We ran r²SCAN + transition-state theory with a kT/h prefactor on a Si dangling bond (backed by three Si, a centre of the Pb family) near the interface of SiO2 on Si0.75Ge0.25(110) strained to Si (0.7 Å into the Si0.75Ge0.25 from interface 2, total charge 0, reaction: Si-H + H2O → Si-OH + H2) (remark: one path at one site in one model; the bonds that change differ from those named; the products have a lower arrangement; not checked against measurements) and found that its log10(k$_{reverse}$ [s⁻¹]) at 125 °C, incl. ZPE is 0.5 and its log10(k$_{reverse}$ [s⁻¹]) at 400 °C, incl. ZPE is 5.8.
When O vacancy near the amorphous HfO$_2$/amorphous SiO$_2$ interface (model 2) (5.3 Å into the amorphous SiO2 from interface 1, total charge 0, reaction: Si-Si + a free H atom → Si• + H-Si, or a bridge of H) is calculated with r²SCAN + transition-state theory with a kT/h prefactor (remark: one path at one site in one model; not checked against measurements), the log10(k$_{reverse}$ [s⁻¹]) at 125 °C, incl. ZPE is -7.8 and the log10(k$_{reverse}$ [s⁻¹]) at 400 °C, incl. ZPE is 0.9.
We ran HISS + transition-state theory with a kT/h prefactor on a Si dangling bond bonded to two O atoms and one Si atom near the interface between SiO$_2$ and Si(110) (1.4 Å into the amorphous SiO2 from interface 1, total charge 0, reaction: among the atoms of Si• + H2S, a step that breaks S-H and forms Si-H) (remark: one path at one site in one model; a more direct path may be much lower; the products have a lower arrangement; not checked against measurements) and found that its log10(k$_{reverse}$ [s⁻¹]) at 125 °C, incl. ZPE is 7.8 and its log10(k$_{reverse}$ [s⁻¹]) at 400 °C, incl. ZPE is 10.1.
When oxygen vacancy (V_O) in the vicinity of the Al$_2$SiO$_5$/GaN(0001) interface (2.4 Å into the amorphous Al2SiO5 from interface 1, the Ga face, (0001), of GaN against Al2SiO5, total charge 0, reaction: Si-Si + H2 → Si-H + H-Si) is calculated with r²SCAN + transition-state theory with a kT/h prefactor (remark: one path at one site in one model; not checked against measurements), the log10(k$_{reverse}$ [s⁻¹]) at 125 °C, incl. ZPE is -16.5 and the log10(k$_{reverse}$ [s⁻¹]) at 400 °C, incl. ZPE is -4.2.
We ran HISS + transition-state theory with a kT/h prefactor on an O vacancy near the interface of amorphous Al2O3 on monolayer WSe2 (3.2 Å into the amorphous Al2O3 from interface 1, total charge +1, reaction: H in the O vacancy → the vacancy + H on a nearby anion) (remark: one path at one site in one model; an end point may not be fully relaxed; may include a change elsewhere in the stack; a higher saddle may be missing; the path dips below its end; not checked against measurements) and found that its log10(k$_{reverse}$ [s⁻¹]) at 125 °C, incl. ZPE is 4.9 and its log10(k$_{reverse}$ [s⁻¹]) at 400 °C, incl. ZPE is 8.4.
We ran HSE06 + transition-state theory with a kT/h prefactor on an ordinary Si-O bond near the interface of HfO$_2$ with Si(001) (0.1 Å into the Si from interface 2, the lower (001) face of Si against HfO2, total charge 0, reaction: Si-O + H2 → Si-H + H-O) (remark: one path at one site in one model; the products have a lower arrangement; not checked against measurements) and found that its log10(k$_{reverse}$ [s⁻¹]) at 125 °C, incl. ZPE is 4.7 and its log10(k$_{reverse}$ [s⁻¹]) at 400 °C, incl. ZPE is 8.3.
We ran RPBE + transition-state theory with a kT/h prefactor on a germanium dangling bond back-bonded to three germanium atoms near the interface of GeO$_2$ with Ge(001) (1.5 Å into the Ge from interface 2, total charge 0, reaction: Ge-H + HF → Ge-F + H2) (remark: one path at one site in one model; not checked against measurements) and found that its log10(k$_{reverse}$ [s⁻¹]) at 125 °C, incl. ZPE is -6.2 and its log10(k$_{reverse}$ [s⁻¹]) at 400 °C, incl. ZPE is 1.8.
When an O vacancy near the interface of amorphous Al2O3 on monolayer MoS2 (6.2 Å into the amorphous Al2O3 from interface 1, total charge 0, reaction: the O vacancy + H2 → 2 H on its cations) is calculated with r²SCAN+rVV10 + transition-state theory with a kT/h prefactor (remark: one path at one site in one model; may include a change elsewhere in the stack; the H2 is bound to the site; more than one step, with one saddle converged; not checked against measurements), the log10(k$_{reverse}$ [s⁻¹]) at 125 °C, incl. ZPE is -23.5 and the log10(k$_{reverse}$ [s⁻¹]) at 400 °C, incl. ZPE is -8.4.
We ran HSE06 + transition-state theory with a kT/h prefactor on an O vacancy near the SiO$_2$/Si$_{0.5}$Ge$_{0.5}$(001) interface, with Si$_{0.5}$Ge$_{0.5}$ strained to Si (5.7 Å into the amorphous SiO2 from interface 1, total charge 0, reaction: Si-Si + a free H atom → Si• + H-Si, or a bridge of H) (remark: one path at one site in one model; not checked against measurements) and found that its log10(k$_{reverse}$ [s⁻¹]) at 125 °C, incl. ZPE is -6.7 and its log10(k$_{reverse}$ [s⁻¹]) at 400 °C, incl. ZPE is 1.5.